Q: What does r²SCAN+rVV10 give for tetragonal Cs<sub>2</sub>ZnCo<sub>2</sub>Te<sub>4</sub> (P4<sub>2</sub>/nnm)?
A: The ΔH<sub>f</sub> is -0.6 eV atom⁻¹.

Task: estimate the r²SCAN+rVV10 result for IrSBr (P-3).
Answer: ΔH<sub>f</sub> -0.4 eV atom⁻¹

Q: What does GGA-PBE give for LuAu (Cmcm)?
A: The ΔH<sub>f</sub> is -0.9 eV atom⁻¹.

Q: What does r²SCAN give for tetragonal Li<sub>2</sub>MnAgP<sub>2</sub> (P-4m2)?
A: The ΔH<sub>f</sub> is -0.5 eV atom⁻¹.

Q: What does r²SCAN give for LiAlF4 (P21/c)?
A: The ΔH<sub>f</sub> is -3.6 eV atom⁻¹.

Task: estimate the r²SCAN+rVV10 result for TaCl (P63) (no spin).
Answer: ΔH<sub>f</sub> -0.5 eV atom⁻¹

Q: What does r²SCAN+U give for monoclinic TiClF<sub>2</sub> (Cm)?
A: The ΔH<sub>f</sub> is -3.0 eV atom⁻¹.

Q: What does r²SCAN give for tetragonal Au<sub>2</sub>CdAl<sub>2</sub> (P-4m2)?
A: The ΔH<sub>f</sub> is -0.1 eV atom⁻¹.

Measurements on HfN (Fm-3m) find a formation enthalpy of -369 kJ/mol (cubic, 298 K).
Task: estimate the GGA-PBE result for delta-HfN.
Answer: ΔH<sub>f</sub> -1.7 eV atom⁻¹

Task: estimate the r²SCAN result for monoclinic PtAu<sub>7</sub>In<sub>2</sub> (Pm).
Answer: ΔH<sub>f</sub> -0.1 eV atom⁻¹

Task: estimate the r²SCAN+U result for Li2Co3MnO8 (R-3m).
Answer: ΔH<sub>f</sub> -1.6 eV atom⁻¹

As measured, Fe5Si3 (P63/mcm) has a formation enthalpy of -245 kJ/mol, or -0.317 eV/atom (298 K).
Q: What does r²SCAN give for Fe5Si3 (R-3m)?
A: The ΔH<sub>f</sub> is -0.2 eV atom⁻¹.